Compound, System, Theory, Shortest Zn-Mo distance [Å], Bader charge of the Zn solute [e], "Expansion normal to the boundary, relative to the clean one [Å]"
Zn segregated to the Σ3 (111)[11̄0] symmetric tilt GB in body-centred cubic Mo, "substitutional at Mo site, 2.91 solute atoms/nm²", DFT (r2SCAN), 2.45, -0.46, -0.12